First-principles data

When a Si dangling bond (backed by two Si and one Ge) with added F (charge 0; 0.2 Å into the amorphous SiO2 from the Si0.5Ge0.5/SiO2 interface at the channel's upper face; nearest its centre are F at 0.8 Å, Si at 0.8 Å and Si at 2.8 Å) in a stack of HfO2/SiO2 on Si0.5Ge0.5(001) strained to Si is calculated with PBEsol on HSE06 geometries (remark: atoms' shifts narrowly missed their lab check; one small model of the interface; the alloy is an ordered stand-in), the initial-state O 1s binding energy shift due to the defect, for a single atom 4.1 Å from the defect centre is 0.00 eV, the initial-state Ge 2p binding energy shift due to the defect, for a single atom 4.2 Å from the defect centre is 0.04 eV, the defect-induced ΔEB(O 1s) (initial state, averaged over 2 atoms 4.2 Å from the defect center) is -0.05 eV, the initial-state Si 2p binding energy shift due to the defect, for a single atom 4.3 Å from the defect centre is 0.03 eV, the initial-state O 1s binding energy shift due to the defect, for a single atom 4.3 Å from the defect centre is -0.02 eV and the initial-state Ge 2p binding energy shift due to the defect, for a single atom 4.3 Å from the defect centre is 0.02 eV.